First-principles data

Calculations on slip by 1/2[1-10] on (111) in cubic zinc sulphide (F4̄3m, no. 216) (shuffle set, free-hole concentration of 10×10²⁰ cm⁻³) with LDA on r2SCAN geometries (remark: not checked against measurements) yield a γ_usf with in-plane atomic positions held fixed and relaxation along the plane normal of 972 mJ/m². With HSE06, we obtain for the Mo_Hf defect in monoclinic hafnia (charge -1, spin 3/2, about C1 symmetry, nucleus: O with 2 Hf at 2.02 to 2.10 Å and 1 Mo at 2.11 Å, 2.11 Å from the atom with the most spin) a PAW-sphere p spin population of the atom of 0.014 electrons. Calculations on an In atom (bonded to 5 O at 2.08 to 2.18 Å) in amorphous InGaZnO4 (cooled at 270 K/ps) (defect-free, quenched sample 5) with r2SCAN with semicore states (remark: such values missed their lab check, which had only other elements; a learned potential made the glass) yield a C_Q(¹¹⁵In) of 256 MHz. Calculations on C diffusion toward the bulk at the Rh(110) surface (θ_C = 1.6 atoms/nm², lowest surface minimum → lowest subsurface minimum ≤ 2.15 Å deep) with BEEF-vdW + harmonic transition-state theory on rescaled rev-vdW-DF2 geometries and vibrations yield a lg(k/s⁻¹) at 200 °C of 4.7, a lg(k/s⁻¹) at 300 °C of 6.2 and a lg(k/s⁻¹) at 400 °C of 7.2. With rev-vdW-DF2//r2SCAN+rVV10, we obtain for SiMe3(NEt2) adsorbed on bare α-MoO3(010) (coverage 0.77 per nm², reacted: its Si on 1 O, rearranged, and in the adsorbate 1 Si-C bond opened and 1 C-N bond formed) (remark: not checked against measurements; electrons probably enter the slab's conduction band, so it's sensitive to the cell and method; other products may be lower) a reactive chemisorption energy, gas-phase reference (negative = exothermic) of -2.36 eV. With HSE06-D3(BJ)//r2SCAN+rVV10, we obtain for (benzene)(1,3-cyclohexadiene)ruthenium adsorbed on a full inhibitor layer of acetic acid (bound by AcOH + OH* → C2H3O2* + H2O; 0.7 per nm²) on methylated amorphous SiO2 (a model of SiOCH), with 2.8 Si-CH3 and 1.4 OH per nm² (1.45 nm² cell) (remark: not checked against measurements; one patch of a glass that a learned potential made; the slab may have a lower form) an E_ads of the molecule (negative = bound) of -0.70 eV. With PBEsol on r2SCAN+rVV10 geometries, we obtain for Ca substituting for Ga at the 180° domain wall on (101̄0) in wurtzite GaN (zigzag IDB*, defect charge -1 e, 1 defect/99 Å² of domain wall) (remark: not checked against measurements; uncorrected for its images' field, which can attract the wall) a trapping energy of the defect at the domain wall, positive if attractive of 0.195 eV and a defect energy offset between the two domains, magnitude of 0.000 eV. With harmonic transition-state theory on optB88-vdW//rev-vdW-DF2, we obtain for (CH₃)₂NNH₂* decomposition to CH₃N(CH₂)NH₂* + H* over Mo/N-terminated β-Mo₂N(001) (remark: the same calculation in rev-vdW-DF2 missed its lab check on barriers) a log10 kf(200 °C) in s⁻¹ of 6.3, a log10 kf(300 °C) in s⁻¹ of 7.3, a log10 kf(400 °C) in s⁻¹ of 8.1, a log10 of the reverse rate constant in s⁻¹ at 300 °C, per site at unit coverages of 2.4 and a log10 of the reaction probability per gas-surface collision at 300 °C of 0.0. Calculations on tetragonal (P4mm) PbTiO₃(001) sandwiched between short-circuited Ir(001) electrodes (17 cation planes thick, ending in PbO, fcc Ir strained to fit the film, abrupt single-domain model) with LDA on r2SCAN+rVV10 geometries (remark: not checked against measurements) yield an electric field in the film perpendicular to the interfaces (positive in the polarisation direction) of 0.4 MV/cm. With r2SCAN+rVV10, we obtain for one Nb atom on free-standing monolayer h-BN with a divacancy (at the transition state for passing through) an energy penalty for distorting the sheet of 2.10 eV. With ωB97X-D3(BJ), we obtain for gaseous Mo(OH)3⁻ (triplet, anion of: trihydroxomolybdenum) a stockholder (Hirshfeld) charge on Mo of 0.08 e, a sum of the O and H Hirshfeld charges in each hydroxo ligand of -0.36 e, a Hirshfeld spin density on Mo of 1.88 and a Hirshfeld spin density on each hydroxide ligand of 0.04. With optB88-vdW//rev-vdW-DF2, we obtain for the loss of one H atom from adsorbed HCOOH to the Mo(110) surface, leaving COOH* and H* (remark: not checked against measurements) a reaction energy E_rxn, non-interacting separate adsorbates of -0.34 eV. Calculations on C in place of one Si atom 6.1 Å below the Si-terminated CoSi2(111) surface with rev-vdW-DF2 (remark: this method missed its lab check on pure metals; the thin clean slab is slightly more stable with its upper planes slid; a whole plane shifted sideways, so it may depend on the slab's size) yield a substitutional defect formation energy (μ_C from gaseous CH₄ minus 2 H₂, μ_Si from bulk solid Si) of 4.08 eV. With HSE06 ΔSCF on r2SCAN+rVV10 geometries, we obtain for an O atom (bonded to O and 3 Mg of the surface) of adsorbed atomic O on fluorinated MgO(111), with 13.1 bridging F per nm² (coverage = 1.09/nm2) (remark: not checked against measurements; a bond of the surface opens) an oxygen 1s core-electron binding energy shift (ΔCEBE) from O bonded to 2 H in gaseous H₂O of -1.06 eV. Calculations on the gas-phase reaction Ti(C5Me5)Et3 → Ti(C5Me5)HEt2 + C2H4 with PBE0-D3(BJ) (remark: not checked against measurements) yield a reaction enthalpy ΔHr at T = 298 K of 116.4 kJ/mol and a reaction entropy change at 298 K, 1 bar of 133 J/(mol K). With ωB97M-V//ωB97X-D3(BJ), we obtain for the gas-phase dissociation AlMe(NH2)2⁺ → Al(NH2)2 + CH3⁺ (remark: not checked against measurements) an energy change on dissociation at 0 K of 4.55 eV.